Computed values

With DFT (r2SCAN), we obtain for a BeCN2(011) slab (Cc, no. 9) (remark: may be polar) a surface energy σ of 0.86 J/m². Calculations on a cubic Laves phase YCo2(331) slab with DFT (r2SCAN) yield a surface energy σ of 1.52 J/m². With DFT (r2SCAN), we obtain for a Zr3Os3Si2B(10-10) slab (P-62m, no. 189) a surface energy σ of 2.59 J/m². Calculations on a Rb3UTe4(100) slab (P2/c, no. 13) with r²SCAN+rVV10 yield a surface energy σ of 0.34 J/m². With DFT (r2SCAN), we obtain for a Mn3Pd(111) slab (P-4m2, no. 115) a surface energy σ of 1.58 J/m². With r²SCAN+rVV10, we obtain for a Cs3AuPb2Sn2(100) slab (Pmmn, no. 59) (another termination) a surface energy σ of 0.31 J/m². Calculations on an antiperovskite Fe3ZnN(111) slab with DFT (r2SCAN) yield a surface energy σ of 1.78 J/m². With DFT (r2SCAN), we obtain for the (22-1) surface of CaNiGe2O6 (C2/c) a surface energy σ of 1.06 J/m².